Computed values

compound	symmetry	system	experiment	functional	result
Cr2MnRuN	Amm2	Mössbauer hyperfine parameters of 99Ru	-	DFT (r2SCAN)	isomer shift against Ru metal (Ru) -0.14 mm/s; quadrupole coupling (Ru) 0.12 mm/s; field gradient Vzz (Ru) 1.55 ×10²¹ V/m²; field gradient's asymmetry (Ru) 0.37
CaAlNpO6	P-31c	-	-	DFT (r2SCAN)	energy above hull 115 meV/atom; cohesive energy 5.98 eV/atom; density 5.70 g/cm³; formation energy with spin-orbit coupling -3.021 eV/atom
Cu11Mg4O15	Pm	-	-	DFT (r2SCAN)	shear modulus 61.5 GPa; Young's modulus 155 GPa; Poisson ratio 0.26; density 5.74 g/cm³; hydrostatic bulk modulus 96.5 GPa; universal anisotropy index 1.2
NaCr2ThO8	I-4m2	-	-	r²SCAN+U	formation energy -2.44 eV per atom
Dy2Te5O13	P-1	-	-	r²SCAN+rVV10	electrons per atom (filled shells, O 2p) 5.0; band centre from the valence band top (filled shells, O 2p) -2.67 eV
CoFe(PO4)2	P1	-	-	r²SCAN+U	magnetic moment 0.03 μB per atom
LiAsO3 (lithium metaarsenate)	C2/c	-	-	DFT (r2SCAN)	bulk over shear modulus 1.58; longitudinal sound speed 5.11 km/s; transverse sound speed 3.00 km/s; mean sound speed 3.32 km/s; Debye temperature 437 K; minimum lattice thermal conductivity 1.2 W/(m K)
Rh5Zn2Al	I4/mmm	-	-	DFT (r2SCAN)	mean interband ε2 from 800 to 2500 nm 53
Cu3Cr(PO4)4	Pm	-	-	DFT (r2SCAN)	magnetisation 0.12 T
SrLaCuGaO5	Cc	-	-	r²SCAN+U	mean Bader basin volume (Sr) 16.5 Å³; mean Bader basin volume (La) 18.0 Å³; mean Bader basin volume (Cu) 8.9 Å³; mean Bader basin volume (Ga) 9.4 Å³; mean Bader basin volume (O) 14.0 Å³
SeO2 (selenious anhydride)	P212121	-	SeO2 (P42/mbc): refractive index 1.76 (at 589 nm), size of the birefringence 0.03 (at 589 nm)	r²SCAN+rVV10 shifted to the HSE06 gap	refractive index at long wavelengths 2.03; electronic permittivity 4.12; refractive index at 589 nm 2.09; birefringence at long wavelengths 0.261; birefringence at 589 nm 0.286; Abbe number 25
ZrGeF6	Cmme	-	-	r²SCAN+rVV10 shifted to the HSE06 gap	refractive index at 589 nm (along a) 1.71; refractive index at 589 nm (along b) 1.71; refractive index at 589 nm (along c) 1.66
K3Fe2O4	Fdd2	-	-	r²SCAN+U	mean Bader charge (K) 0.81 e; mean Bader charge (Fe) 1.52 e; mean Bader charge (O) -1.37 e
HfMnGa2	P4/mmm	-	-	DFT (r2SCAN)	states at the Fermi level 0.36 per eV per atom
RbTlO2	R-3m	-	-	DFT (r2SCAN)	elastic constant (C11) 127 GPa; elastic constant (C12) 84.7 GPa; elastic constant (C13) 47.1 GPa; elastic constant (C33) 140 GPa; elastic constant (C44) 29.7 GPa; elastic constant (C14) -5.0 GPa
Sc2Sn5	Pmmn	-	-	DFT (r2SCAN)	absorption of a small sphere in water (400 to 700 nm) 13 μm²/μm³; absorption of a small sphere in water (700 to 1350 nm) 3.6 μm²/μm³